Calculated properties

formula & symmetry & method & result \\
\hline
tetragonal AlCo$_2$GaNi$_2$Ti$_2$ & P$\bar{4}$m2 & r2SCAN & logarithmic volume derivative of the magnetic moment 0.42; hydrostatic bulk modulus 176 GPa \\
KVO2(IO3)2·H2O & P212121 & r2SCAN & hole eff. mass (a direction) 5.6 m_0; m$_h$* (∥ b) 22 m_0; hole mass parallel to the c-axis 44 m_0 \\